Simulation summary

Within r2SCAN+rVV10, a top Ge atom (originally bonded to 5 O) carrying 1 acac (the surface has 1 H on its O atoms) on bare r-GeO₂(110) (r = rutile) (1.43 nm² slab cell) (remark: sensitive to the slab's thickness) is found to have a Bader atomic charge of Ge of 2.61 e, a net Bader charge of all ligands of -0.61 e, an outward displacement of the Ge atom of 0.21 Å, a smallest bond length linking the germanium atom to the surface of 1.87 Å and a number of bonds still linking the Ge atom to the surface of 5.